crystal	space group	method	remark	formation energy [eV atom⁻¹]	experimental value
CrVO4-type aluminium phosphate	-	PBEsol	-	-2.7	AlPO4 (berlinite, P3121): formation enthalpy = -1733.4 kJ/mol, or -2.9942 eV/atom (298.15 K)
Ga<sub>3</sub>AsTe<sub>3</sub>	R3m, no. 160	r2SCAN	doubtful: it relaxed to a cell whose proportions differ from the given one's by over 8%	0.1	-
MgPt<sub>5</sub>P	P4/mmm, no. 123	LAK	doubtful: it includes the strain energy of another functional's geometry	-0.6	-
ScRu<sub>2</sub>	Fd-3m, no. 227	PBEsol	-	-0.3	-